Ga2TeSe (P3m1) by r2SCAN+rVV10 → hole effective mass (harmonic mean over directions) 0.177 mₑ
GaGe2S5Sb, 2D sheet, in the unit cell of ScGe2SbS5 by hybrid DFT (HSE06) → theoretical E_g (direct) 1.119 eV